Computed values

Within PBEsol+DMFT, WTa2VC3 [R3m, #160] is found to have a theoretical band gap of 0.0 eV. B2 FeV (-3% biaxial strain parallel to (001)) was studied in PBEsol, where its net moment equals 0.4 μB/atom. In the lab, unstrained FeV (CuZn type, Pm-3m) shows a saturation moment per atom of 0.49 μB (0 K, ordered state). CdI2-type silicon disulfide (uniaxial ε_[11-20] = +1%, ε⊥ = 0) was studied in r²SCAN+D3(BJ), where its lowest optical phonon at the zone centre (negative if imaginary) equals 239.3 cm⁻¹. Within HSE12s, CdLa3O [Pm-3m] is found to have a shear modulus (Hill average) of 36.97 GPa, a Young's modulus (Hill average) of 92.92 GPa, an elastic constant C11 of 114.5 GPa, an elastic constant C12 of 38.22 GPa, an elastic constant C44 of 36.23 GPa and a Poisson's ratio (Hill average) of 0.257. Within PET-OMat-S+D3(BJ) (machine-learned potential), CuCNTe [R3m] is found to have a shear modulus (Hill average) of 10.67 GPa, a Young's modulus (Hill average) of 29.56 GPa, an elastic constant C11 of 50.04 GPa, an elastic constant C12 of 30.42 GPa, an elastic constant C13 of 27.06 GPa and an elastic constant C33 of 152.9 GPa. Within r2SCAN, Li2CdSiSe2STe [Cm, #8] (+2.4% biaxial strain parallel to (001)) is found to have a static permittivity of 9. LiPtIn2 [Fm-3m] was studied in PBEsol (remark: without LO-TO splitting), where its top optical phonon equals 306 cm-1. baddeleyite-type titanium dioxide (shear strain of +4.5% between the [100] and [010] directions) was studied in r²SCAN+D3(BJ), where its static permittivity equals 27. In experiments on unstrained TiO2 (rutile, P42/mnm), the static permittivity is 104 (ceramic, microwave frequency). Ba2SrPbTe3S [Pm, #6] was studied in vdW-DF-cx, where its hole mass (harmonic mean over directions) equals 0.744 m_e and its energy of mixing from Ba2SrPbTe4 and Ba2SrPbS4 in the P2/m structure equals 26.56 meV/atom. Ag2S [Cmcm] was studied in PBEsol, where its lowest optical phonon at the zone centre (negative if imaginary) equals 27.97 cm⁻¹. SnB2TiSe6 [R-3, #148] was studied in r2SCAN, where its mean electron mass equals 0.39 m_e. Within WC, PtAg5 [P4/mmm] (remark: doubtful: it includes the strain energy of another functional's geometry) is found to have an energy relative to the P-62m structure of -4.75 meV/atom. SnTe3 [P4/mmm, #123] was studied in SCAN, where its volume equals 32 Å³/atom. Within DD-r²SCANH, PdTeO3 [P21/m, #11] (+1% biaxial strain parallel to (001)) is found to have a theoretical smallest direct gap of 2.794 eV. Within r2SCAN, ordered PtTa0.75Nb0.25 [I4/mmm, #139] is found to have an energy of formation of -0.7 eV/atom. rhombohedral BTO [R3m, #160] was studied in r2SCAN, where its highest zone-centre vibration of the computed cell equals 774.7 cm⁻¹.